DD-RSH-CAM run on ordered Ga0.75Al0.25P in P-43m, substitutional sodium impurity at the gallium site, alloy with ordered site occupancies finished: d_NN(Na–Ga) at q = +4 = 2.52 Å, magnitude of the Na displacement from its lattice site for defect charge +4 = 2.42 Å, d_NN(Na–P) at q = 0 = 2.61 Å, magnitude of the Na displacement from its lattice site for defect charge 0 = 0.29 Å, d_NN(Na–P) at q = -1 = 2.57 Å, magnitude of the Na displacement from its lattice site for defect charge -1 = 0.26 Å